{"formula": "tetragonal SnAl2ZnN4", "sg": "P-42m", "xc": "DD-r2SCANH with spin-orbit coupling", "excess of the least direct gap over the band gap by DD-r2SCANH [eV]": 0.00}
{"formula": "rhombohedral Sn2CdSrO6", "sg": "R3", "xc": "DD-r2SCANH with spin-orbit coupling", "excess of the least direct gap over the band gap by DD-r2SCANH [eV]": 0.11}
{"formula": "Zr3TiO8", "sg": "I-42m", "xc": "DD-r2SCANH with spin-orbit coupling", "excess of the least direct gap over the band gap by DD-r2SCANH [eV]": 0.12}
{"formula": "orthorhombic Ga2InP3", "sg": "Cmc2_1", "xc": "DD-r2SCANH with spin-orbit coupling", "excess of the least direct gap over the band gap by DD-r2SCANH [eV]": 0.00}
{"formula": "Al4SiO8", "sg": "F-43m", "xc": "DD-r2SCANH", "excess of the least direct gap over the band gap by DD-r2SCANH [eV]": 0.00}
{"formula": "trigonal ZnSrO2", "sg": "P3m1", "xc": "DD-r2SCANH with spin-orbit coupling", "excess of the least direct gap over the band gap by DD-r2SCANH [eV]": 0.04}
{"formula": "HgZnBe2Te4", "sg": "Pmm2", "xc": "DD-r2SCANH with spin-orbit coupling", "excess of the least direct gap over the band gap by DD-r2SCANH [eV]": 0.00}
{"formula": "BaSiN2", "sg": "Cmce", "xc": "DD-r2SCANH with spin-orbit coupling", "excess of the least direct gap over the band gap by DD-r2SCANH [eV]": 0.17}
{"formula": "TlCuSe4", "sg": "Pna21", "xc": "DD-r2SCANH with spin-orbit coupling", "excess of the least direct gap over the band gap by DD-r2SCANH [eV]": 0.01}
{"formula": "orthorhombic MoV2O8", "sg": "Cmm2", "xc": "DD-r2SCANH with spin-orbit coupling", "excess of the least direct gap over the band gap by DD-r2SCANH [eV]": 0.49}
{"formula": "Mg3ZnO4", "sg": "Pm-3m", "xc": "DD-r2SCANH with spin-orbit coupling", "excess of the least direct gap over the band gap by DD-r2SCANH [eV]": 1.09}
{"formula": "tetragonal SnZn2GeP4", "sg": "I-4", "xc": "DD-r2SCANH with spin-orbit coupling", "excess of the least direct gap over the band gap by DD-r2SCANH [eV]": 0.16}
{"formula": "NaCl-type MgSe", "xc": "DD-r2SCANH with spin-orbit coupling", "excess of the least direct gap over the band gap by DD-r2SCANH [eV]": 0.96}
{"formula": "InGa3N4", "sg": "P-43m", "xc": "DD-r2SCANH with spin-orbit coupling", "excess of the least direct gap over the band gap by DD-r2SCANH [eV]": 0.00}
{"formula": "Zn2SnP2Te", "sg": "I-4m2", "xc": "DD-r2SCANH with spin-orbit coupling", "excess of the least direct gap over the band gap by DD-r2SCANH [eV]": 0.00}
{"formula": "orthorhombic CdNa2Br4", "sg": "Cmmm", "xc": "DD-r2SCANH with spin-orbit coupling", "excess of the least direct gap over the band gap by DD-r2SCANH [eV]": 0.00}